Computed values

Calculations on initially bare Cu2O(111), after adsorbing 9.7 HBr per nm² (1.24 nm² cell) with HSE06//r2SCAN+rVV10 (remark: a rebuilt layer, which a real surface needn't reach) yield a highest occupied level of the slab's upper half (relative to vacuum) of -6.21 eV and a lowest unoccupied level of the slab's upper half (relative to vacuum) of -3.59 eV. With r2SCAN+rVV10, we obtain for the silicon (111) surface, fully fluorine-terminated with one F per top Si atom, after adsorbing 5.2 F per nm² (1.15 nm^2 surface supercell) (remark: a rebuilt layer, which a real surface needn't reach; this method missed its lab check on level shifts) a highest occupied level of the slab's upper half (relative to vacuum) of -6.84 eV and a lowest unoccupied level of the slab's upper half (relative to vacuum) of -5.35 eV. Calculations on initially bare InP(110), after adsorbing 10.9 I per nm² (1.47 nm² cell) with HSE06//r2SCAN+rVV10 (remark: a rebuilt layer, which a real surface needn't reach; r2SCAN+rVV10 missed its lab check on level shifts) yield a highest occupied level of the slab's upper half (relative to vacuum) of -6.07 eV and a lowest unoccupied level of the slab's upper half (relative to vacuum) of -4.98 eV. Calculations on rearranged OH-terminated amorphous Ta2O5 after adsorption of 6.3 HCl/nm² (1.27 nm^2 surface supercell) with HSE06//r2SCAN+rVV10 (remark: a rebuilt layer, which a real surface needn't reach; one patch of a glass that a learned potential made; the starting surface has a lower form) yield a highest occupied level of the slab's upper half (relative to vacuum) of -8.09 eV and a lowest unoccupied level of the slab's upper half (relative to vacuum) of -4.23 eV. With r2SCAN+rVV10, we obtain for Ge(100)-(2×1)-H with H–Ge–Ge–H dimers, after uptake of 1.6 O per nm² (1.28 nm^2 surface supercell) (remark: a rebuilt layer, which a real surface needn't reach; this method missed its lab check on level shifts) a highest occupied level of the slab's upper half (relative to vacuum) of -4.94 eV and a lowest unoccupied level of the slab's upper half (relative to vacuum) of -3.44 eV. With r2SCAN+rVV10, we obtain for monoclinic WO3 with 0.9 S-for-O substitutions per nm² on its originally clean (001) facet (1.08 nm^2 surface supercell) a highest occupied level of the slab's upper half (relative to vacuum) of -7.93 eV and a lowest unoccupied level of the slab's upper half (relative to vacuum) of -6.60 eV. With r2SCAN+rVV10, we obtain for NH2-functionalized reconstructed α-cristobalite SiO2(101) after adsorbing 0.6 HCl per square nanometre (1.63 nm^2 surface supercell) (remark: the surface is metastable, as it has a lower form) a highest occupied level of the slab's upper half (relative to vacuum) of -6.06 eV and a lowest unoccupied level of the slab's upper half (relative to vacuum) of -1.20 eV. With r2SCAN+rVV10, we obtain for hydroxylated m-ZrO2 (001) surface, bridging OH density 7.5 nm⁻², following replacement of 7.5 OH nm⁻² by Cl (1.07 nm^2 surface supercell) a highest occupied level of the slab's upper half (relative to vacuum) of -7.76 eV and a lowest unoccupied level of the slab's upper half (relative to vacuum) of -3.86 eV. With r2SCAN+rVV10, we obtain for the (0001) surface of AlN, three quarters of its topmost aluminum atoms capped by OH and the remainder by H2O, following adsorption of 4.0 HF per square nanometer (1.00 nm^2 surface supercell) (remark: a rebuilt layer, which a real surface needn't reach; the polar slab has an unscreened field; the starting surface has a lower form) a highest occupied level of the slab's upper half (relative to vacuum) of -6.76 eV and a lowest unoccupied level of the slab's upper half (relative to vacuum) of -2.28 eV. Calculations on initially unpassivated GaAs(110) with bromine adsorbed to an areal density of 1.5 atoms/nm² (1.35 nm^2 surface supercell) with r2SCAN+rVV10 (remark: this method missed its lab check on level shifts) yield a highest occupied level of the slab's upper half (relative to vacuum) of -5.56 eV and a lowest unoccupied level of the slab's upper half (relative to vacuum) of -4.40 eV. With r2SCAN+rVV10, we obtain for initially bare MgO(100) with 11.4 O per 100 Å² replaced by S (1.41 nm^2 surface supercell) (remark: a rebuilt layer, which a real surface needn't reach; the slab may be too thin) a highest occupied level of the slab's upper half (relative to vacuum) of -7.03 eV and a lowest unoccupied level of the slab's upper half (relative to vacuum) of -3.12 eV. With HSE06//r2SCAN+rVV10, we obtain for β-Si3N4(10-10) with 4.5 NH2 and 4.5 NH per nm², after replacing 1.5 NH2 per nm² by Cl (1.32 nm² cell) a highest occupied level of the slab's upper half (relative to vacuum) of -5.96 eV and a lowest unoccupied level of the slab's upper half (relative to vacuum) of -0.91 eV. With HSE06//r2SCAN+rVV10, we obtain for initially bare Si0.5Ge0.5(100), with buckled dimers (p(2×2)), after adsorbing 9.8 O per nm² (1.23 nm² cell) (remark: a rebuilt layer, which a real surface needn't reach; one random arrangement of the alloy; r2SCAN+rVV10 missed its lab check on level shifts) a highest occupied level of the slab's upper half (relative to vacuum) of -4.83 eV and a lowest unoccupied level of the slab's upper half (relative to vacuum) of -3.53 eV. With r2SCAN+rVV10, we obtain for the originally bare (010) face of alpha-MoO3 after uptake of 1.5 HCl molecules per square nanometer (1.29 nm^2 surface supercell) (remark: the slab may be too thin) a highest occupied level of the slab's upper half (relative to vacuum) of -8.35 eV and a lowest unoccupied level of the slab's upper half (relative to vacuum) of -6.57 eV. With HSE06//r2SCAN+rVV10, we obtain for the 4H-SiC(0001) surface with every top-layer Si capped by one H, after 1.0 H per nm² are exchanged for Cl (0.98 nm^2 surface supercell) (remark: on the hexagonally stacked one of this polytype's two terraces; r2SCAN+rVV10 missed its lab check on level shifts) a highest occupied level of the slab's upper half (relative to vacuum) of -6.93 eV and a lowest unoccupied level of the slab's upper half (relative to vacuum) of -3.27 eV. With r2SCAN+rVV10, we obtain for a rearranged form of bare monoclinic HfO2(001), after adsorbing 11.4 HBr per nm² (1.05 nm² cell) (remark: a rebuilt layer, which a real surface needn't reach) a highest occupied level of the slab's upper half (relative to vacuum) of -7.54 eV and a lowest unoccupied level of the slab's upper half (relative to vacuum) of -3.67 eV.